{"compound": "the reaction Mo((CH3)3CN)2Cl2* → Mo((CH3)3CN)2Cl* + Cl* on Mo(110) precovered with 5.7 CH3 per nm²", "system": "1.75 nm² cell", "method": "harmonic transition-state theory on rev-vdW-DF2", "remark": "this method missed its lab check on clean surfaces' barriers; a ligand has nearly left the adsorbed molecule; the saddle has no imaginary mode on a rigid slab; may be too fast, as any rise to the separated fragments isn't counted", "log10 of the forward rate constant in s⁻¹ (200 °C)": 10.0, "log10 of the forward rate constant in s⁻¹ (300 °C)": 10.4, "log10 of the forward rate constant in s⁻¹ (400 °C)": 10.7}
{"compound": "the reaction Rh(C2H4)2(Cp)* → Rh(C2H4)(Cp)* + C2H4* on Rh(100)", "method": "harmonic transition-state theory on optB88-vdW//rev-vdW-DF2", "remark": "the same calculation in rev-vdW-DF2 missed its lab check on barriers; an adsorbate's ring lies on the surface, and has nearly left its metal; an earlier saddle may be higher", "log10 of the forward rate constant in s⁻¹ (200 °C)": 12.9, "log10 of the forward rate constant in s⁻¹ (300 °C)": 12.8, "log10 of the forward rate constant in s⁻¹ (400 °C)": 12.8}
{"compound": "HCOOH* → COOH* + H* on Ru(10-15) with 2.4 nm⁻² of preadsorbed N,N'-dimethylacetamidinate", "system": "1.69 nm² cell, Me-amd: N,N'-dimethylacetamidinate", "method": "harmonic transition-state theory on r2SCAN+rVV10//rev-vdW-DF2", "remark": "the same calculation in rev-vdW-DF2 missed its lab check on clean surfaces' barriers; no saddle, as the path falls straight to the products", "log10 of the forward rate constant in s⁻¹ (200 °C)": 12.8, "log10 of the forward rate constant in s⁻¹ (300 °C)": 12.6, "log10 of the forward rate constant in s⁻¹ (400 °C)": 12.5, "log10 of the backward rate constant in s⁻¹ (300 °C, per site at unit coverages)": 2.1}
{"compound": "reaction Ir(EtCp)(cod)* + H* → Ir(cod)* + EtCpH* on Ir(211)", "system": "EtCpH: 1-ethylcyclopentadiene, cod: 1,5-cyclooctadiene", "method": "harmonic transition-state theory on rev-vdW-DF2", "remark": "this method missed its lab check on barriers; an adsorbate's ring lies on the surface, and has nearly left its metal; the saddle is only one stage's, and another may be higher; the barrier may be far too high, as the path may not begin at the reactant's lowest pose; DFT didn't follow the whole path", "log10 of the forward rate constant in s⁻¹ (200 °C, per site at unit coverages)": -2.1, "log10 of the forward rate constant in s⁻¹ (300 °C, per site at unit coverages)": 0.6, "log10 of the forward rate constant in s⁻¹ (400 °C, per site at unit coverages)": 2.6}